Simulation summary

We ran PBEsol+DMFT on Ni₇Si [Fm-3m] (+1.2% axial strain in the [111] direction) and found that its theoretical band gap is 0.00 eV.